Calculations on Ba4NiO8Sb (Cmmm, no. 65) with r²SCAN+U yield an elastic stiffness C11 of 195 GPa, an elastic stiffness C12 of 62.4 GPa, an elastic stiffness C13 of 49.3 GPa, an elastic stiffness C22 of 183 GPa, an elastic stiffness C23 of 59.0 GPa and an elastic stiffness C33 of 195 GPa. Calculations on Br2Cl2Pu (Cmmm, no. 65) with r²SCAN+rVV10 shifted to the HSE06 gap yield a long-wavelength refractive index of 2.02, an optical permittivity ε_opt of 4.07, an index of refraction n for 589 nm light of 2.18, an optical anisotropy Δn in the long-wavelength limit of 0.209, a birefringence at 589 nm of 0.315 and a lowest photon energy with direct absorption coefficient α_dir ≥ 1 μm⁻¹ of 2.42 eV.